Calculated properties

r2SCAN+U shifted to the HSE06 gap run on NiMn(PO4)2 (R3) finished: ordinary-ray index of refraction at a wavelength of 589 nm = 2.18, n (E ∥ c, λ = 589 nm) = 2.21
r2SCAN run on MgPd4Sn5 (C2/m) finished: DOS at the Fermi level (SOC included) = 0.35 per eV per atom